- orthorhombic SnLi2SeS2 (space group Cmc21): r2SCAN heat of formation -1.02 eV atom⁻¹
- rhombohedral MnLiF3 (space group R3): r2SCAN heat of formation -2.96 eV atom⁻¹